Simulation summary

Q: What does DFT-LDA give for TiWSe₂Te₂ (P3m1, No. 156)?
A: The density of states within about 0.2 eV of the Fermi level is 0.369 states/eV per atom.

Q: What does GFN1-xTB (tight binding) give for beta-Sn (I41/amd) (+2% biaxial strain in the (110) plane)?
A: The energy relative to the unstrained cell is 10.71 meV/atom and the mean in-plane stress, positive in tension is 3.651 GPa.